Formula	Case	Theory	Remark	Result
one H2 molecule on free-standing monolayer h-BN with a triangular 16-atom hole (ten B and six N) whose 12 rim atoms are replaced by O	the relaxed defect's two sides differ, and one is called the upper	r2SCAN+rVV10	r2SCAN+rVV10 missed its lab check on the few such cases measured	upper-side physisorption binding energy, negative if binding is favourable -0.047 eV
surface-bound atomic boron on rhodium (110)	1.6 B atoms/nm², most stable site	rev-vdW-DF2	this method missed its lab check on pure metals	adsorption energy of B relative to gas-phase BH3 − 3/2 H2 (negative = exothermic) -1.82 eV
clean InSb(110)	reaction P2(g) → P2* (adsorption of a growth species), 1.80 nm² cell	r2SCAN+rVV10	not checked against measurements	adsorption energy E(surface + adsorbate) − E(surface) − E(free adsorbate) -1.06 eV
adsorbate-free AlAs(110)	reaction GaCl(g) → GaCl* (adsorption of a growth species), 1.36 nm² cell	HSE06-D3(BJ)//r2SCAN+rVV10	not checked against measurements	adsorption energy (negative = exothermic) -1.90 eV
one O2 molecule on free-standing graphene with a divacancy whose 4 rim atoms are replaced by O	-	rev-vdW-DF2 on r2SCAN+rVV10 geometries	r2SCAN+rVV10 missed its lab check on the few such cases measured	physisorption energy (negative if bound) -0.165 eV
chlorine atom adsorbed on the Co/Si termination of CoSi2(110)	1.2 Cl atoms/nm², most stable site	BEEF-vdW on rescaled rev-vdW-DF2 geometries	the same calculation in rev-vdW-DF2 missed its lab check on pure metals	E_ads (Cl, ref. HCl − ½ H2 gas), negative if exothermic -0.95 eV
one He atom on free-standing graphene with a 16-atom hole (four rings, fused as in pyrene) whose 10 rim atoms each carry one F	-	r2SCAN+rVV10	r2SCAN+rVV10 missed its lab check on the few such cases measured	physisorption energy (negative if bound) -0.021 eV
adatom of phosphorus on the ZrSi2(021) surface terminated by silicon atoms	axes c < a < b, 1.6 P atoms/nm², most stable site	r2SCAN+rVV10 on rescaled rev-vdW-DF2 geometries	the same calculation in rev-vdW-DF2 missed its lab check on pure metals	adsorption energy of P relative to gas-phase PH3 − 3/2 H2 (negative = exothermic) -1.46 eV
atomic O on the Si-terminated hexagonal MoSi2(10-11) surface	1.4 O atoms/nm², most stable site	r2SCAN+rVV10 on rescaled rev-vdW-DF2 geometries	the same calculation in rev-vdW-DF2 missed its lab check on pure metals	ΔE_ads for H2O(g) + * → O* + H2(g) (negative if exothermic) -1.14 eV